Computed values

According to r2SCAN meta-GGA, HfFe2Al5 in I4/mmm has a mean Bader effective charge QB of Hf of 0.63 e, a mean Bader effective charge QB of Fe of -1.23 e and a mean Bader effective charge QB of Al of 0.37 e.